First-principles data

Calculations on an N dangling bond (backed by three Ga) near the interface of Al₂SiO₅ on GaN(0001) (1.1 Å into the GaN from interface 2, the N face, (000-1), of GaN against Al2SiO5, total charge 0, reaction: among the atoms of N• + H2, a step that breaks N-H and forms N-H) with HSE06 + transition-state theory with a kT/h prefactor (remark: one path at one site in one model; a more direct path may be much lower; the dangling bond's spin starts on another atom; not checked against measurements) yield a common logarithm of the forward rate coefficient in s⁻¹, with zero-point correction, at 125 °C of 4.2, a common logarithm of the forward rate coefficient in s⁻¹, with zero-point correction, at 400 °C of 8.0, a common logarithm of the zero-point-corrected back-reaction rate in s⁻¹ at 125 °C of 4.2 and a common logarithm of the zero-point-corrected back-reaction rate in s⁻¹ at 400 °C of 8.0.

With ωB97X-D3(BJ), we obtain for gaseous Se(OEt)2⁻ (doublet, anion of: diethoxoselenium) a selenium–oxygen distance (centre to ligand) of 1.992 Å and an oxygen–selenium–oxygen angle of 162 degrees.